| Crystal | Space group | Case | Method | Remark | Result |
|---|---|---|---|---|---|
| cubic CuRh2O4 | - | S_O center, 1 of 16 replaced | r2SCAN | - | net spin moment of the cell 3.934 μB; largest spin moment on one atom 0.421 μB |
| MnRuNiGa | F-43m | - | r2SCAN | - | lattice constant a 5.889 Å; density 9.252 g/cm³; mean distance to the nearest neighbour 2.550 Å; shortest distance between two atoms 2.550 Å |
| La2Co2Ge2N | C2/m | - | r2SCAN | - | volume 18.0 Å³/atom |
| Ba2HgAsSb | P21/m | - | PBEsol | - | volume 35.3 Å³/atom |
| InGa3Se3S | - | Zn substituting for Ga (next to 1 In, 1 S and 2 Se) in a sheet, 1 in 12 | HSE06 | - | calculated widest gap near the Fermi level 1.343 eV; calculated gap between filled and empty levels 0.888 eV; net spin moment of the cell 1 μB; largest spin moment on one atom 0.153 μB |
| Mo3Al8 | C2/m | - | rev-vdW-DF2 | doubtful: the average over energy may be far from the value at the Fermi level itself, and can even change the other way | density of states within about 0.4 eV of the Fermi level 0.197 states/eV per atom |
| Ba3ScFe2O9 | P-3m1 | neutral V_Fe center, 30-atom supercell, referenced to the pure elements | rMS-RPBEl | doubtful: it includes the strain energy of another functional's geometry | formation energy 6.79 eV |
| In3AlN4 | Pm | neutral V_In center (site 6 of 6), 32-atom supercell, referenced to the pure elements | r2SCAN | - | formation energy 6.16 eV |